Simulation summary

| formula | symmetry | case | theory | result | experiment |
|---|---|---|---|---|---|
| β-magnesium diphosphate | C2/m | - | r²SCAN | clamped-ion permittivity ε$_{∞}$ computed with the r2SCAN functional 2.63 | - |
| RhIr2Te2Se4 | C2/m | - | PBEsol | magnetization M 0.0 μB/atom | - |
| WSe$_{2}$:Ta (N_Ta = 10^19.3 cm⁻³, T$_{growth}$ = 950 °C, anion share = 0.6) | - | - | Our DFT code (r²SCAN) | base-10 logarithm of the hole concentration per cm³ 18.86; acceptor level E$_{A}$ 0.0911 eV; log10 of the solubility limit in cm⁻³ 20.92; μ − μ$_{sat}$ -0.858 eV | - |
| trigonal Zn$_{2}$ZrON$_{2}$ | P3m1 | - | HSE06+D3 | calculated E$_{g}$ 2.2 eV | - |
| cubic Rb$_{2}$SF$_{6}$ | Fm$\bar{3}$m | - | HSE06 | calculated E$_{g}$ 5.1 eV | - |
| hexagonal ZrCuGa | P6$_{3}$/mmc | - | r²SCAN | enthalpy of formation -0.5 eV/atom | - |
| RaTe | Fm-3m | - | r²SCAN+rVV10 | magnetization M 0.0 μB/atom | - |
| SrThAl4 | P6/mmm | interstitial H | r²SCAN | binding energy of a single interstitial H atom 0.39 eV; effective volume of one added hydrogen atom -1.3 Å3; change in total magnetization of the cell upon insertion of one H atom 0.00 μ_B | - |
| Si: the Si(001) surface with 3 N and 2 O added, structure 5f9b7d | - | - | Our DFT code (PBEsol) | energy referenced to the starting point 0.41 eV | - |
| 1e15 cm⁻³ doped Ga$_{3}$InP$_{4}$ of thickness 1.5 µm | - | - | VASP (PBE) | V_(BR) 64.1 V; tunneling current density at breakdown (log10) -14.4 A/cm²; electron impact ionization threshold 2.64 eV | - |
| H\|Si2\|CH3 at −3% strain with 12×10¹² holes per cm² | - | - | Quantum ESPRESSO (PBE, charged gate) | applied gate voltage -0.835 V; capacitance equivalent thickness 1.71 nm | - |
| EuZnAsF | P4/nmm | - | r²SCAN | crystallographic density D$_{x}$ 6.95 g cm⁻³; E$_{hull}$ (compound itself excluded from the hull) -13 meV atom⁻¹; energy of cohesion 3.92 eV/atom | - |
| trigonal BaCd$_{2}$Sb$_{2}$ | P$\bar{3}$m1 | (01$\bar{1}$1) surface plane | r²SCAN+rVV10 | E$_{surf}$ 0.4 J/m^2 | - |
| cubic ZrMo$_{3}$ | Pm$\bar{3}$n | (110) surface plane | r²SCAN | E$_{surf}$ 1.9 J/m^2 | - |
| MoS2: monolayer MoS2 with 2 O and 1 H added, and 1 Mo removed, structure 7f23a3 | - | - | r²SCAN | energy referenced to the starting point 0.13 eV | - |
| tetragonal NpO$_{3}$ (neptunium trioxide) | P4/mmm | - | r²SCAN | crystallographic density D$_{x}$ 2.34 g cm⁻³; energy of cohesion 5.94 eV/atom | - |
| Si doped with 5.7×10¹⁴ cm⁻³ As under +0.08% strain | - | - | effective-mass theory with HSE06 parameters and dopant level, in ionisation statistics | temperature at which carriers freeze out 58.7 K | - |
| rhombohedral ThPBr | R$\bar{3}$m | - | r²SCAN+D4 | magnetization M 0.0 μB/atom | - |
| cubic Pd$_{2}$MnIn | Fm$\bar{3}$m | - | r²SCAN | crystallographic density D$_{x}$ 9.80 g cm⁻³; E$_{hull}$ (compound itself excluded from the hull) -4 meV atom⁻¹; energy of cohesion 4.02 eV/atom; DOS(E$_{F}$) 0.41 per eV per atom | - |
| monoclinic K$_{6}$Zn$_{2}$O$_{5}$ | C2/m | - | r²SCAN | atomic volume 20 Å³ per atom | - |
| monoclinic ZrNF (zirconium nitride fluoride) | P2$_{1}$/c | (100) surface plane | r²SCAN | E$_{surf}$ 0.8 J/m^2 | - |
| wolframite-type scandium niobate | - | - | r²SCAN | crystallographic density D$_{x}$ 4.80 g cm⁻³; E$_{hull}$ (compound itself excluded from the hull) -54 meV atom⁻¹; energy of cohesion 7.00 eV/atom | - |
| clinocervantite (diantimony tetroxide) | - | - | r²SCAN | enthalpy of formation -1.5 eV/atom | SbO2 (phase not stated): formation enthalpy = -1.516 eV/atom (calorimetry) |
| La3Tl | Pm-3m | (211) surface | PBE | E$_{surf}$ 0.8 J/m^2 | - |